First-principles data

Calculations on GaI₄Y [C2/m] with LDA yield a mean atomic volume of 36.9 Å^3/atom.
With AM05, we obtain for Ga3B4P7 [I-4m2] (remark: doubtful: it includes the strain energy of another functional's geometry) an E_f of -0.21 eV atom⁻¹.